According to r2SCAN, HfAl4C4 [No. 164] has a rigidity modulus of 134 GPa and an elastic modulus (E) of 326 GPa.
At the r2SCAN+rVV10 level, NaIn2Ga [No. 62] shows a rigidity modulus of 11 GPa and an elastic modulus (E) of 31 GPa.
According to r2SCAN+rVV10, MnFeGa2 [No. 123] has a volume per atom of 13.3 Å3/atom.
At the r2SCAN+rVV10 level, a (010) slab of Ag2HgSiTe3S [No. 8] shows a surface energy of 0.44 J/m2.